We ran RPBE on rescaled r²SCAN geometries on cleavage through a sheet of Be on Rh sites in the (111) plane of Rh [Fm-3m] (4.0 Be per nm² or 1 per 4 primitive cells of the plane, neutral cell, cut between atomic planes 2.19 Å apart) (remark: the same calculation in r2SCAN missed its lab check; may be of another magnetic state) and found that its change in the relaxed work of separation per Be atom (its segregation energy from the crystal to the new surface, negative if it embrittles) is -0.03 eV and its relative change in the relaxed work of separation (from the pure crystal's) is -0.5 %.